4H-niobium diselenide (space group P-6m2, #187), Ag<sub>Nb</sub> (site 3 of 3), 1 in 12; HSE06+D3(BJ); substitutional energy: 4.33 eV
Zr<sub>3</sub>Ge<sub>2</sub> (space group P4/mbm, #127), Hf<sub>Zr</sub> (4-fold site), 1 in 18; PET-OMat-S (machine-learned potential); substitutional energy: 0.16 eV
BaMnFeP2 (space group I-4m2), Cl substituting for P, 1 in 10; DFT (PBEsol); substitutional energy: 1.16 eV
AlGa<sub>4</sub>InP<sub>6</sub> (space group Pmm2, #25), Si<sub>Ga</sub> (site 2 of 4), 1 in 8; revTPSS (remark: doubtful: it includes the strain energy of another functional's geometry); substitutional energy: 1.29 eV
AlB2-type yttrium diboride, K<sub>Y</sub>, 1 in 8; TM (remark: doubtful: it includes the strain energy of another functional's geometry); substitutional energy: 5.55 eV
infinite-layer CuCaO<sub>2</sub>, Te<sub>Ca</sub>, 1 in 8; DFT (r2SCAN); substitutional energy: 6.14 eV
MoW<sub>2</sub>NbB<sub>4</sub> (space group Amm2, #38), Ga<sub>B</sub> (site 1 of 3), 1 in 12; DFT (PBEsol) (remark: doubtful: two programs disagree under PBEsol); substitutional energy: 3.06 eV
stishovite (silicon dioxide) (space group P4<sub>2</sub>/mnm, #136), Na<sub>Si</sub>, 1 in 16; DFT (r2SCAN); substitutional energy: 11.61 eV